{"compound": "W at the Ru(0001)/bilayer graphene coincidence interface", "system": "most stable site, one solute atom per 0.82 nm², matched at 13:16 surface cells, rotated by 13.9°, graphene strained by -1% and -1%", "method": "r²SCAN+rVV10", "remark": "an idealized interface, with no sites tried inside the graphene", "shortest W-Ru distance from the solute [Å]": 2.58, "Bader charge of the W solute [e]": 0.99, "Hirshfeld magnetic moment of the W solute [μB]": 0.00, "Voronoi volume of the W solute [Å³]": 13.4}
{"compound": "W at the Ru/TiN coincidence phase boundary, (0001) plane of Ru against the Ti-terminated (111) plane of TiN", "system": "most stable site, one solute atom per 1.01 nm², matched at 16:13 surface cells, rotated by 13.9°, TiN strained by 0.3% and 0.3%", "method": "r2SCAN meta-GGA", "remark": "an idealized interface, with no sites tried inside the TiN", "shortest W-Ru distance from the solute [Å]": 2.64, "Bader charge of the W solute [e]": 0.92, "Hirshfeld magnetic moment of the W solute [μB]": 0.00, "Voronoi volume of the W solute [Å³]": 13.7}
{"compound": "W at the Σ7 (0001) twist grain boundary in hcp Ru", "system": "most stable site, one solute atom per 1.33 nm²", "method": "r2SCAN meta-GGA", "shortest W-Ru distance from the solute [Å]": 2.66, "Bader charge of the W solute [e]": 0.85, "Voronoi volume of the W solute [Å³]": 13.9}
{"compound": "Ru-site W at the [11̄0] symmetric tilt Σ3 (111) grain boundary in CsCl-type RuAl", "system": "most stable site, one solute atom per 0.62 nm²", "method": "r2SCAN meta-GGA", "shortest W-Ru distance from the solute [Å]": 2.38, "shortest W-Al distance from the solute [Å]": 2.60, "Bader charge of the W solute [e]": -0.02, "Hirshfeld magnetic moment of the W solute [μB]": 0.00, "Voronoi volume of the W solute [Å³]": 13.9}